Simulation summary

PET-OMAD-S (machine-learned potential) predicts that 3R delafossite YCuO2 (biaxial ε_∥ = +1.2%, (10-10) plane) has an E(ε) − E(0) of 3.588 meV/atom and an avg. in-plane stress (+ = tension) of 3.089 GPa.

PBEsol+DMFT predicts that Cr1 H3 Li3 O3 (R3, No. 146) has a maximum dynamically screened moment of a d shell in the paramagnetic state of 0.011 μB and a largest instantaneous d-electron local moment of 1.692 μB.

HSE06+D3 predicts that C5 Fe1 O5 (C2/c, No. 15) (biaxial ε_∥ = -1.2%, (100) plane) (remark: doubtful) has a harmonic mean of the directional hole effective masses of 6.547 m_e.

PBEsol gives ordered Cd0.25Hg0.75S0.25Te0.75 (Pmm2, No. 25) an average volume per atom of 32 Å³/atom.

PBEsol+DMFT gives Co4 Mn3 Sn1 (P4/mmm, No. 123) a maximum dynamically screened moment of a d shell in the paramagnetic state of 3.473 μB and a largest instantaneous d-electron local moment of 3.642 μB.

PBEsol predicts that ZrVCu2Sn4 (P4mm) (on the lattice of ZrVCu2Ge4) has an average nearest-neighbor distance of 2.554 Å and an avg. 1NN shell distance (Sn site) of 2.698 Å.

PET-OMat-S (machine-learned potential) predicts that ordered Sc0.5In0.25Ga0.25N (Imm2, No. 44) has an average volume per atom of 14 Å³/atom.

PBEsol gives Co2P2O7 (P21/c) a maximum atom-resolved spin moment of 2.611 μB.